Q: What does PBEsol on HSE06 geometries give for a regular Si atom (as a self-trapping site) (charge -2; 1.4 Å into the amorphous SiO2 from the interface; nearest its centre are Si at 0.0 Å, O at 1.7 Å and O at 1.7 Å) in a stack of monoclinic HfO2(001) on amorphous SiO2 (remark: atoms' shifts narrowly missed their lab check; one small model of the interface; atoms move off their sites)?
A: The defect-induced ΔE_B(O 1s) (initial state, one atom 3.7 Å from the defect center, 3rd highest of 3 distinct values there) is -0.74 eV, the initial-state O 1s core-electron binding energy shift (ΔCEBE) induced by the defect on one atom lying 3.7 Å from its centre, the 2nd of 3 classes at that radius from highest to lowest value is -0.58 eV, the defect-induced O 1s BE shift without final-state effects (one atom 3.7 Å from the defect center, maximum signed value of the 3 site types there) is -0.51 eV, the initial-state O 1s core-electron binding energy shift (ΔCEBE) induced by the defect on one atom lying 3.8 Å from its centre, the lower in value of 2 classes at that radius is -0.74 eV and the defect-induced initial-state O 1s binding-energy shift for one atom 3.8 Å from the defect center (higher-valued of 2 site types at that distance) is -0.41 eV.

Q: What does PBE0-D3(BJ)/SMD//B3LYP-D4 give for the hydrolytic cleavage of the Si-O bond in aqueous Si(CH₃)(OH)₂-OSiH₃ (a cluster representing a low-k OSG dielectric) (associative reaction in pure water with 2 more waters included explicitly) (remark: this method missed its lab check)?
A: The relative Gibbs energy of the pre-reactive complex (25 °C, separated reactants as zero) is 11.0 kJ mol⁻¹, the free energy of activation from the separated reactants to the first transition state at 25 °C (Si–O bond formation with 2 hydrogen transfers) is 102.3 kJ mol⁻¹, the Gibbs free energy at 25 °C of adduct intermediate Int1 referenced to the infinitely separated reactants is 103.2 kJ mol⁻¹, the ΔG(separated reactants → adduct Int2) at 25 °C is 60.1 kJ mol⁻¹, the ΔG of TS3 vs. separated reactants (Si-O bond breaking, 3 H transfers, 25 °C) is 109.5 kJ mol⁻¹ and the relative Gibbs energy of the post-reaction complex (25 °C, separated reactants as zero) is 22.1 kJ mol⁻¹.

Q: What does HISS give for Se_N at an interfacial N dangling bond with three Ga back-bonds in Si₃N₄ on the polar faces of GaN (1.1 Å deep in GaN, interface 2, N-face (0001̄) GaN/Si₃N₄) (remark: one site in one model; not checked against measurements)?
A: The passivation reaction energy (negative if exothermic) exchanging atoms with trigonal Se and N2 molecules (Fermi level at mid-gap of GaN) is -1.36 eV.

Task: estimate the r²SCAN+rVV10 + transition-state theory with a kT/h prefactor result for a regular Si-O bond near the interface of SiO2 on the polar faces of 4H-SiC (model 4) (1.4 Å into the amorphous SiO2 from interface 1, the Si face, (0001), of 4H-SiC against SiO2, total charge 0, reaction: Si-O + H2 → Si-H + H-O) (remark: one path at one site in one model; not checked against measurements).
Answer: log10 k_f (k_f in s⁻¹, ZPE-corrected) at 125 °C -17.4, log10 k_f (k_f in s⁻¹, ZPE-corrected) at 400 °C -4.8, log10 of the reverse-reaction rate per second with zero-point vibrational energy correction, 125 °C 3.2 and log10 of the reverse-reaction rate per second with zero-point vibrational energy correction, 400 °C 7.4

Q: What does DFT (PBEsol) give for Pb_Ga in ZnInGaO₄ in R3m, No. 160 (modeled as ordered, charge state q = +1) (remark: its small supercell probably lowers the symmetry)?
A: The Pb self-force constant along the softest principal axis is 23.6 eV/Å², the intermediate principal value of the onsite force-constant tensor Φ_ii of the lead atom is 23.7 eV/Å² and the on-site force constant of Pb along the stiffest direction is 27.7 eV/Å².

Q: What does RPBE on r²SCAN geometries give for Nb on Mo's site in Mo3Si in Pm-3n (remark: not checked against measurements)?
A: The Nb impurity formation energy, referenced to bulk Nb and bulk Mo is -0.33 eV.

Q: What does harmonic transition-state theory on optB88-vdW//rev-vdW-DF2 give for the reaction ZrCp2Cl2* + H* → ZrCp2Cl* + HCl* on Si-terminated ZrSi2(021) (axes c < a < b) (remark: the same calculation in rev-vdW-DF2 missed its lab check on barriers; a lower path, on which other bonds change too, may exist; the barrier may be far too high, as the path may not begin at the reactant's lowest pose)?
A: The log10 of the forward rate coefficient in s⁻¹ per surface site at 200 °C, for unit coverages of the reactants is -6.9, the log10 of the forward rate coefficient in s⁻¹ per surface site at 300 °C, for unit coverages of the reactants is -3.4, the log10 of the forward rate coefficient in s⁻¹ per surface site at 400 °C, for unit coverages of the reactants is -0.9 and the log10 of the reverse rate coefficient in s⁻¹ per surface site at 300 °C, for unit coverages of the reacting species is 10.6.

Q: What does r²SCAN ΔSCF on r²SCAN+rVV10 geometries give for an O atom (in C9H21O3Ti; bonded to C and Ti; accepting an H bond from O; one of 2 alike) of the adsorbed product of the step O-H* + Ti(OiPr)4 → O-Ti(OiPr)3* + iPrOH on amorphous HfO2 with 6.7 OH per nm² (coverage 0.84 per nm²) (remark: its lab check passed, but had no case like this; one small patch, and a learned potential made the glass; the product may have lower forms)?
A: The O 1s BE (vs. E_vac of the adsorbate-free surface, one-point calibration to experiment) is 535.32 eV, the ΔE_B(O 1s) relative to the substrate line is 0.98 eV, the O 1s CLS in the initial-state approximation, relative to the substrate peak is 0.47 eV and the O 1s core-level shift from the substrate line (final-state part only) is 0.51 eV.

Q: What does r²SCAN + T-matrix and Boltzmann transport give for Ag on Al's site in wurtzite AlN in P63mc (charge +1, 3 unpaired electrons, no free-carrier scattering, 1e20 defects/cm³, averaged over directions) (remark: this method missed its lab check on dopants that give free carriers; the defect's scattering is probably a little low; leaves out scattering by the defect's spin or reorientation)?
A: The LTC at 300 K with the defect modelled solely by changes in interatomic force constants is 173 W/m·K.

Q: What does r2SCAN meta-GGA give for Na on the Sc site in ScAl in Pm-3m (remark: not checked against measurements)?
A: The Na impurity formation energy, referenced to bulk Na and bulk Sc is 1.51 eV.

Task: estimate the HSE06 hybrid DFT result for an O atom (bonded to 2 Al at 1.77 Å and 1 Ga at 2.01 Å; 2.3 Å from the defect's centre; 0.9 Å into the amorphous Al2O3 from the interface at the Ga face (0001) of Al0.25Ga0.75N) at interstitial H (charge -1; 0.3 Å into the amorphous Al2O3 from the interface at the Ga face (0001) of Al0.25Ga0.75N) in a stack of Al₂O₃ layer on the (0001) surface of Al₀.₂₅Ga₀.₇₅N (remark: one small model of the interface; the glass has partly ordered).
Answer: ground-state intrinsic atomic orbital charge q_IAO of O -0.89 e

Q: What does DD-r²SCAN give for the (V_N–Sc_Ga) defect complex in wurtzite GaN (charge-state-specific ground-state geometry) (remark: the spin is unsure; not checked against measurements)?
A: The algebraically smallest eigenvalue of P_ij, the elastic dipole tensor, in the -1 charge state with E_F at the valence-band edge (positive if the crystal expands) is 0.0 eV, the middle of the three eigenvalues of the elastic dipole P, charge state q = -1, Fermi level pinned at the VBM, P > 0 for expansion is 5.4 eV and the largest principal value of the elastic dipole tensor in charge state -1 with the Fermi level at the VBM (positive for lattice expansion) is 8.2 eV.

Q: What does rev-vdW-DF2 give for Al adatom on Rh(111) precovered with 11.4 Al atoms per nm² (A = 1.57 nm²) (remark: the surface itself rearranges; the layer has a lower arrangement that the search missed; the search may have missed a lower arrangement of the layer)?
A: The d_min(Al–Rh), adsorbate Al to surface Rh is 2.50 Å and the minimum Al-Al bond length between adsorbate and surface is 2.70 Å.

Task: estimate the r²SCAN+rVV10 result for the band of the Si-H stretch of SiH bonded to three Ru (one mode per cell) at the reacting site before the step SiH3* → SiH2* + H* (earlier: SiH4 dissociates at its bond to H) on bare Ru(0001) (1.0 nm² cell) (remark: not checked against measurements; other bonds also changed, which the equation doesn't show).
Answer: out-of-plane IR intensity per cell 31 km/mol

Task: estimate the r2SCAN meta-GGA result for an O atom (bonded to 4 Zn; 3.24 Å from the defect) at an O vacancy (charge 0; the missing O was bonded to 4 Zn; nearest metals Zn at 1.6 Å, Zn at 1.7 Å, Zn at 1.7 Å, Zn at 2.0 Å and Zn at 3.1 Å) in amorphous gallium zinc oxide with an atomic Ga:Zn ratio of 1:5 (remark: such values missed their lab check; a learned potential made the glass).
Answer: ¹⁷O C_Q 2.23 MHz and asymmetry η_Q of the quadrupole coupling tensor 0.28

Task: estimate the LAK on r²SCAN geometries result for an In atom (bonded to 6 O; 3.71 Å from the defect) at an O vacancy holding two H (charge 0; as two H on metals; the missing O was bonded to 2 In and 1 Ga; nearest metals In at 1.8 Å, In at 2.1 Å, Ga at 2.9 Å, In at 3.2 Å and In at 3.5 Å) in amorphous InGaZnO_x (In/Ga/Zn molar ratio 10/1/1) (remark: such values missed their lab check, which had only other elements; a learned potential made the glass).
Answer: ¹¹⁵In nuclear quadrupole coupling constant (C_Q) -250 MHz

Q: What does LAK on r²SCAN geometries give for an O atom (bonded to 2 In and 2 Ga; 2.96 Å from the defect) at interstitial H (charge -1; as H on metal; nearest metals In at 1.8 Å, In at 2.2 Å, In at 2.5 Å, Ga at 3.0 Å and Ga at 3.2 Å) in amorphous In-Ga oxide (In:Ga = 1:1) (remark: such values missed their lab check; a learned potential made the glass; usually not the lowest form at this charge)?
A: The ¹⁷O C_Q is 2.79 MHz.

Task: estimate the r²SCAN+rVV10 result for non-polar orthorhombic (Pbcn) HfO2 with Al on 12.5% of the cation sites and compensating vacancies on 3.12% of the O sites (clamped to the polar phase's (001) plane at -2% biaxial strain, in its own lowest orientation, one quasi-random Hf28Al4O62 cell).
Answer: mean Bader charge on Al atoms 2.59 e, mean Bader charge on Hf atoms 2.73 e and mean Bader charge on O atoms -1.40 e

Q: What does r2SCAN meta-GGA give for an In atom (bonded to 5 O at 2.02 to 2.26 Å) in amorphous indium gallium oxide with an atomic In:Ga ratio of 3:1 (no defects, quench #6) (remark: such values missed their lab check, which had only other elements; a learned potential made the glass)?
A: The ¹¹⁵In nuclear quadrupole coupling constant (C_Q) is -373 MHz and the asymmetry η_Q of the quadrupole coupling tensor is 0.74.

Q: What does PBEsol ΔSCF on r²SCAN geometries give for Cd_In in zinc blende InP in F4̄3m, No. 216 (charge -1, atom: In with 4 P at 2.53 to 2.57 Å, 4.2 Å from the defect) (remark: such values missed their lab check, which had only other elements; one k-point can split like atoms by about 0.3 eV)?
A: The In 3d binding energy shift with respect to the pristine bulk is -0.28 eV.

Q: What does LAK ΔSCF on r²SCAN geometries give for an O atom (neighbours Zn at 1.92 Å (which has 4 O), Zn at 1.95 Å (3 O), Zn at 2.04 Å (4 O), Zn at 2.08 Å (4 O); 3.32 Å from the defect) at an O vacancy (charge 0; the missing O was bonded to 1 In and 3 Zn; nearest metals Zn at 1.7 Å, In at 1.8 Å, Zn at 2.1 Å, Zn at 2.2 Å and Zn at 3.2 Å) in amorphous indium zinc oxide with an atomic In:Zn ratio of 1:5 (remark: not checked against measurements; a learned potential made the glass; includes a lasting rearrangement of the glass)?
A: The O 1s core-level binding energy shift relative to the O average in the defect-free film is 0.54 eV.

Task: estimate the HISS result for Fe_Si in 3C-SiC (total magnetization (μB): 4 for q = 0, 5 for q = -1) (remark: such values missed their lab check).
Answer: Franck–Condon shift d_FC in charge state 0, from the geometry of charge state -1 0.31 eV, S (q = 0, from the q = -1 geometry) 4.1, effective phonon energy at charge 0, 0/-1 configuration coordinate 67 meV, Franck–Condon shift d_FC in charge state -1, from the geometry of charge state 0 0.33 eV, S (q = -1, from the q = 0 geometry) 4.1 and effective phonon energy at charge -1, 0/-1 configuration coordinate 71 meV

Q: What does DD-r²SCAN give for Ni_Ti in rutile TiO₂ (total magnetization (μB): 1 for q = +1, 0 for q = 0) (remark: one charge is never the lowest (negative U); the spin is unsure; the same atoms are lower as another defect; depends on the cell's size; from an extrapolated curve; such values missed their lab check)?
A: The Franck–Condon shift d_FC in charge state +1, from the geometry of charge state 0 is 1.08 eV and the S (q = +1, from the q = 0 geometry) is 31.

Task: estimate the rev-vdW-DF2 result for atomic H on the W(110) surface (the most weakly bound atom of an adsorbed layer of 10.5 H atoms/nm² (6 per cell), with the others left on the surface, most stable site).
Answer: height h of H above the top atoms of the bare surface 1.12 Å, shortest H–W distance 1.92 Å, distance d_H–H to the nearest neighbouring H of the overlayer 2.74 Å and Bader charge of the hydrogen atom -0.43 e